Within r2SCAN, NaLiHfZr₃N₆(21̄1̄4) surface (space group No. 151) is found to have a surface formation energy of 1.15 J m⁻².
CaO₂ (calcium peroxide) (space group No. 205) was studied in HSE06, where its calculated smallest direct gap equals 5.73 eV.
MgTi₃V₂Si₂O₁₆ (space group No. 12) was studied in HSE06, where its calculated smallest direct gap equals 3.77 eV.
The (102) surface of MgCdSn2As4 (space group I-4) was studied in r2SCAN+rVV10, where its surface formation energy equals 0.75 J m⁻².